Calculated properties

clean W(110) vs. amorphous SiO₂ with 4.1 OH/nm², initial uptake of tricarbonyl(trimethylenemethane)ruthenium after the inhibitor acetylacetone (enol) (100 Pa; a layer with a one-molecule gap in each cell wherever it stays), precursor at 10 Pa / transition-state theory on optB88-vdW//r2SCAN+rVV10 (no better than guessing on published processes) (remark: r2SCAN+rVV10 missed its lab check on sticking probabilities; first steps on ideal surfaces, not a film's selectivity; one patch of a glass that a learned potential made; the reference surface relaxed to a lower form; the slab has a lower form; this approach missed its lab check on selectivity; uptake on W(110) may be too high) / log10 of the ratio of the uptake rate on W(110) to that on SiO₂ at 150 °C: 4.6